Calculated properties

At the GGA-PBEsol level, Cu3Ga2Hf2Ni (P3m1, trigonal) shows an E_form of -0.4 eV/atom.